First-principles data

clean (110) surface of W, reaction Et* → CH2=CH2* + H* (ligand's decomposition on a metal; following C2H6 → Et* + H), cell cross-section 1.13 nm² parallel to the surface
functional: r2SCAN+rVV10
Bader charge of the reacting H atom at the transition state: -0.16 e

hydroxylated monoclinic HfO2(-111), with 2.3 terminal OH and 2.3 bridging OH per nm², reaction O-H* + GeF4 → O-GeF3* + HF (first ligand exchange), 1.31 nm² cell
functional: r2SCAN+rVV10
remark: charges from the smooth valence density
Bader charge of the reacting H atom at the transition state: 0.69 e
Bader charge of the reacting Ge atom at the transition state: 2.61 e
Bader charge of the reacting F atom at the transition state: -0.78 e

clean β-Mo$_2$N(001), etch step *NH2 + *NH → *N + NH3(g) (NH3 forming from NH2 and a neighbouring NH; once the site has reacted with 3 HCl), simulation cell with a 1.44 nm² cross-section parallel to the surface
functional: r2SCAN+rVV10
remark: r2SCAN+rVV10's magnetism here may be an artefact; the surface is metastable, as it has a lower form
Bader charge of the reacting H atom at the transition state: 0.49 e